| compound | symmetry | functional | permittivity at 633 nm (ε1) | permittivity at 633 nm (ε2) |
|---|---|---|---|---|
| BaNi3Cu2 | P6/mmm | r²SCAN | -0.59 | 22 |